Within HSE, orthorhombic K2CuAgHf2S6 [#38] is found to have a formation energy per atom of -1.33 eV atom⁻¹.

Within r2SCAN+SOC, In2Al3PAs4 [Cm] (remark: doubtful: it includes the strain energy of another functional's geometry) is found to have a formation energy per atom of -0.54 eV atom⁻¹.

Within LDA, tetragonal ordered InP0.8Sb0.2 [#119] is found to have a formation energy per atom of -0.16 eV atom⁻¹.

hexagonal tantalum molybdenum chromium nitride (Ta2MoCrN4) [#187] was studied in r2SCAN+rVV10, where its formation energy per atom equals -0.79 eV atom⁻¹.

Within GGA-PBEsol, Hf8FeCoZn2 [I4/mmm] is found to have a formation energy per atom of -0.20 eV atom⁻¹.

Within r2SCAN+SOC, tetragonal intermetallic TaRh [#123] is found to have a formation energy per atom of -0.50 eV atom⁻¹.

tetragonal tin germanide (SnGe2) [#141] was studied in r2SCAN+SOC (remark: doubtful: it includes the strain energy of another functional's geometry), where its formation energy per atom equals 0.05 eV atom⁻¹.

orthorhombic cesium ytterbium iodide (CsYbI3) [#62] was studied in BEEF-vdW (remark: doubtful: it includes the strain energy of another functional's geometry), where its formation energy per atom equals -1.86 eV atom⁻¹.

Within HSE, orthorhombic In5P3S3 [#25] is found to have a formation energy per atom of -0.46 eV atom⁻¹.

Within r2SCAN+D4, Hg5Se3Te2 [Imm2] is found to have a formation energy per atom of -0.21 eV atom⁻¹.

Within r²SCAN, Ir4SbAs3S4 [R3] is found to have a formation energy per atom of -0.66 eV atom⁻¹.

In experiments on V3B2 (P4/mbm), the formation enthalpy is -303.76 kJ/mol (298 K). Within r²SCAN, V3B2 [Cmcm] is found to have a formation energy per atom of -0.44 eV atom⁻¹.